Computed values

Mg2Cd2Se3Te (space group Cm) by DFT (r2SCAN) → mean distance from the Cd site to its 6 nearest neighbours 2.890 Å
VRh7 (space group #225) by HISS → theoretical band gap 0.00 eV